Si (silicon), (110) slab, hydrogen-terminated film, 9.7 Å thick | LDA | electron affinity 3.7 eV
Ca2SeTe (R3m), (11-20) surface, 9.5 Å film | rev-vdW-DF2 | electron affinity 3.1 eV